Simulation summary

PBEsol + harmonic transition-state theory on rescaled r2SCAN geometries and vibrations run on cubic TiN (space group Fm-3m), O diffusing interstitially, P_H₂O = P_H₂ = 1 bar, hypothetical dilute solution with compound formation suppressed (remark: not checked against measurements) finished: log₁₀ of the permeability Φ (atoms m⁻¹ s⁻¹) at 100 °C = -58.4, log₁₀ of the permeability Φ (atoms m⁻¹ s⁻¹) at 400 °C = -23.3, log₁₀ of the permeability Φ (atoms m⁻¹ s⁻¹) at 800 °C = -6.9
ωB97X-D3(BJ) run on gaseous YCl2⁺, singlet, cation of: yttrium dichloride finished: r(Y-Cl) (center to ligand) = 2.336 Å, θ_Cl-Y-Cl = 114 degrees
r2SCAN+rVV10//rev-vdW-DF2 run on the reaction Si3H8* → SiH3SiH2SiH2* + H* on Si-terminated C54-TiSi2(111) precovered with 10.3 Cl per nm², 1.36 nm² cell (remark: the same calculation in rev-vdW-DF2 missed its lab check on clean surfaces' barriers; the layer has a lower arrangement that the search missed; the surface itself rearranges; counts from the reactant's rearranged layer; the top may be too high, as its layer is in a higher form than the reactant's; may include a further rebuilding of the surface; it binds differently on the clean surface) finished: coverage-induced shift of the transition-state energy from its clean-surface value, both relative to the gas phase = 2.48 eV
r2SCAN on HSE06 geometries run on diamond cubic Si, Sn–N complex (Sn_Si–Nᵢ), charge 0, spin 1/2, about Cs symmetry, nucleus: N with 3 Si at 1.73 to 1.76 Å, part of the defect, 1.73 Å from the atom with the most spin (remark: sensitive to the k-mesh) finished: ¹⁴N nuclear quadrupole coupling constant = -2.33 MHz, atomic spin population (Voronoi partitioning) = 0.012 electrons